Calculations on CuCoF5 [Immm] with r2SCAN+U yield a volume of 13 Å3/atom.
Calculations on lithium manganese oxide (Li3Mn2O5) [P-1] with r2SCAN+U yield a volume of 9 Å3/atom.
Calculations on Zr4Rh3Pt intermetallic [Pm] with DFT (r2SCAN) yield a volume of 18 Å3/atom.
Calculations on Y4ScRu5 intermetallic [P4/mmm] with DFT (r2SCAN) yield a volume of 19 Å3/atom.
With DFT (r2SCAN), we obtain for Sr5Zn4In intermetallic [P4/mmm] a volume of 30 Å3/atom.
Calculations on RhAu3Sn6 [P21/c] with DFT (r2SCAN) yield a volume of 23 Å3/atom.
With r2SCAN+rVV10, we obtain for lanthanum iridium telluride (La2IrTe) [R3m] a volume of 30 Å3/atom.
Calculations on zirconium gold germanide (Zr4AuGe) [P4/mcc] with DFT (r2SCAN) yield a volume of 21 Å3/atom.
With r2SCAN+rVV10, we obtain for Rb3H2I [P-3m1] a volume of 34 Å3/atom.
With DFT (r2SCAN), we obtain for Pd5Ag2 intermetallic [R-3m] a volume of 16 Å3/atom.
With DFT (r2SCAN), we obtain for Sr6NiAu2 intermetallic [R-3] a volume of 40 Å3/atom.
Calculations on CaAu8In2 intermetallic [C2/m] with DFT (r2SCAN) yield a volume of 19 Å3/atom.
With r2SCAN+U, we obtain for manganese molybdenum oxide (Mn2MoO6) [P4_2/mnm] a volume of 10 Å3/atom.
Calculations on potassium copper osmium bromide (KCu2OsBr8) [P-1] with r2SCAN+rVV10 yield a volume of 29 Å3/atom.
Calculations on ScPd3Ga intermetallic [Cmcm] with DFT (r2SCAN) yield a volume of 16 Å3/atom.
Calculations on La3MgPt intermetallic [C2/m] with DFT (r2SCAN) yield a volume of 31 Å3/atom.